Mg3ZnO4 in Imm2, No. 44, (100) facet, 7.0 Å film
functional: vdW-DF-C09
EA: 2.6 eV

MgAgSe2O6 in C2/m, Bi substituting for Se, 1 in 6
functional: DFT-r2SCAN
unit cell dimension a: 8.434 Å
cell length b: 5.492 Å
c lattice constant: 6.438 Å
⟨dNN⟩ (dopant site, 3-fold coordination): 2.081 Å
change in cell volume per atom: 1.373 %